An In atom (bonded to 6 O at 2.10 to 2.33 Å) in amorphous multicomponent oxide with In, Ga and Zn cations in a mole ratio of 5:1:3 (defect-free, quenched sample 6) was studied in r²SCAN with semicore states (remark: such values missed their lab check, which had only other elements; a learned potential made the glass), where its ¹¹⁵In NMR quadrupolar coupling parameter C_Q equals 189 MHz.